Calculated properties

DFT (PBEsol) predicts that Lu2CoRu5B4 in Cmmm has a V/N of 12.3 Å^3/atom.
SevenNet-l3i5 (machine-learned potential) predicts that the (110) surface of SiSn in F-43m (8.6 Å film, hydrogen-capped) has a surface energy γ relative to the bulk crystal and gas-phase H2 of 0.537 J m⁻².
DFT (PBE) predicts that a neutral Te vacancy (site 2 of 3) in Mg7SeTe6 in R-3m (42-atom cell) has an average outward displacement of the defect's nearest neighbors of 0.123 Å and a maximum host-atom displacement of 0.127 Å.
DFT (r2SCAN) gives neutral Mg on the Si site in Mg2SnSiN4 in I-4 (32-atom supercell) a net spin magnetization integrated over the cell of 2 μ_B and a maximum spin magnetic moment on a single atom of 0.269 μ_B.